DFT results

Task: estimate the r²SCAN+U result for Ba₂Sr₃V₃O₁₃ (No. 2).
Answer: magnetic moment 0.0 μ_B/atom

Task: estimate the r²SCAN+rVV10 result for NaSr₄Ni₆Zn₂Si (No. 164).
Answer: magnetic moment 0.0 μ_B/atom

Task: estimate the r2SCAN meta-GGA result for VW (No. 221).
Answer: magnetic moment 0.0 μ_B/atom

Task: estimate the r2SCAN meta-GGA result for Ag₁₆Cu₈SbO₄(PO₄)₇ (No. 1).
Answer: magnetic moment 0.0 μ_B/atom

Task: estimate the r2SCAN meta-GGA result for LuHf₂ZrN₅ (No. 36).
Answer: magnetic moment 0.0 μ_B/atom

Q: What does r2SCAN meta-GGA give for NbIr₃Zn₂ (No. 164)?
A: The magnetic moment is 0.0 μ_B/atom.

Task: estimate the r²SCAN+rVV10 result for ZnMnF₆ (No. 148).
Answer: magnetic moment 0.4 μ_B/atom
In experiments on ZnMnF6 (R-3), the saturation moment per atom is 0.359 μB (LiSbF6 type, 4.2 K, magnetization vs 1/H).

Q: What does r2SCAN meta-GGA give for Li2Mg7Zn3O11 (P4/mmm)?
A: The magnetic moment is 0.0 μ_B/atom.